Calculated properties

crystal  space group  system  functional  interatomic distance of the most elongated Ba-F neighbor pair at 0% strain in tension [angstrom]  interatomic distance of the most elongated Ba-F neighbor pair at 1% strain in tension [angstrom]  interatomic distance of the most elongated Ba-F neighbor pair at 2.5% strain in tension [angstrom]  interatomic distance of the most elongated Ba-F neighbor pair at 5% strain in tension [angstrom]  interatomic distance of the most elongated Ba-F neighbor pair at 7.5% strain in tension [angstrom]  interatomic distance of the most elongated Ba-F neighbor pair at 10% strain in tension [angstrom]
BaF2  Fm-3m, No. 225  fluorite-type structure, in tension along [111], other stresses relaxed  r2SCAN  2.682  2.700  2.728  2.781  2.842  2.911